Calculated properties

| crystal | space group | system | functional | result |
|---|---|---|---|---|
| LaO2Te2Y | Aea2 | - | r2SCAN+rVV10 | near-Fermi-level density of states (DOS, window half-width ≈ 0.4 eV) 0.190 states/eV per atom |
| Au2Cu4La3 | C2/m | neutral antisite La on the Au sublattice, 27-atom cell | DFT (r2SCAN) | near-Fermi-level density of states (DOS, window half-width ≈ 0.4 eV) 0.720 states/eV per atom |
| Au5Ni3 | Cmmm | Ag-on-Ni substitution (next to 8 Au and 4 Ni), 1 in 12 | DFT (PBEsol) | near-Fermi-level density of states (DOS, window half-width ≈ 0.4 eV) 1.294 states/eV per atom; largest atomic spin magnetic moment 0.000 Bohr magnetons |
| Cu2Ni | P-3m1 | neutral vacant Ni site, 27-atom cell | DFT (PBEsol) | near-Fermi-level density of states (DOS, window half-width ≈ 0.4 eV) 0.748 states/eV per atom; spin polarization near EF -7.65 %; largest atomic spin magnetic moment 0.113 Bohr magnetons |
| In2LaMgZn | I-4m2 | neutral vacant Mg site, 25-atom cell | hybrid DFT (HSE06) | near-Fermi-level density of states (DOS, window half-width ≈ 0.4 eV) 0.360 states/eV per atom |
| AlCuRu2 | P4/mmm | - | DFT (PBEsol) | near-Fermi-level density of states (DOS, window half-width ≈ 0.4 eV) 0.888 states/eV per atom |
| Ru6Ti5Zn | C2/m | Hf-on-Ti substitution (site 2 of 3), 1 in 10 | DFT (r2SCAN) | near-Fermi-level density of states (DOS, window half-width ≈ 0.4 eV) 0.482 states/eV per atom |
| GePd4Pt2Si2 | P1 | neutral antisite Pd on the Pt sublattice (3-fold site), 27-atom cell | DFT (PBEsol) | near-Fermi-level density of states (DOS, window half-width ≈ 0.4 eV) 0.218 states/eV per atom |